Calculated properties

Rb3Ta(O2)4 (space group I-42m) / r²SCAN / electronic contribution to the dielectric constant from r2SCAN 2.61
SrPtIn (space group No. 62) / r²SCAN / mass per unit volume 8.98 g/cm³ / ΔE vs. competing phases -17 meV/atom / E_coh 4.17 eV per atom / N(EF) 0.48 per eV per atom
Zn₁₆ZrGe₈Si₇N₃₂ (space group No. 1) / r²SCANh / magnetic moment per atom 0.0 μ_B/atom
Cu₂NiTeO₆ (space group No. 24) / r²SCAN+U / cell volume per atom 11 Å3/atom